DFT results

With PBEsol+U, we obtain for Sr₂TiSnO₆ (space group I4/m) a calculated E_gap of 2.87 eV.